Calculated properties

Formula	Space group	System	Theory	Result
Zn12CuK	Fm-3c, cubic	-	r2SCAN meta-GGA	net magnetic moment μ 0.00 μB per atom
CsZnBiSb	I4/mmm	-	r2SCAN+rVV10	shear modulus 13 GPa; Young's modulus 34 GPa
BaGeO3	P63cm	-	r2SCAN meta-GGA	shear modulus 39 GPa; Young's modulus 101 GPa
GaNi	P6/mmm, hexagonal	-	r2SCAN meta-GGA	net magnetic moment μ 0.00 μB per atom
In2GeS	Pna21, orthorhombic	-	HSE06 hybrid DFT	computed E_gap 0.71 eV
Co5Te8	P-3m1	-	r2SCAN meta-GGA	net magnetic moment μ 0.20 μB per atom
Sn4Ba2Te5Se	P-3m1, trigonal	-	r2SCAN+rVV10	computed minimum direct band gap 0.59 eV
arsenic(V) oxide	P21/c, monoclinic	-	HSE06 hybrid DFT	net magnetic moment μ 0.00 μB per atom
GaGe2	I41/amd	(102) surface	r2SCAN meta-GGA	E_surf 0.74 J/m^2
Hf4SeS3	P-6m2	-	r2SCAN meta-GGA	shear modulus 95 GPa; Young's modulus 237 GPa
SrPdO3	Pnma	-	r2SCAN+rVV10, without spin-orbit coupling, over all directions	average electron effective mass 1.89 m0
NbSr2Li3P4	P-3m1, trigonal	-	r2SCAN meta-GGA	net magnetic moment μ 0.00 μB per atom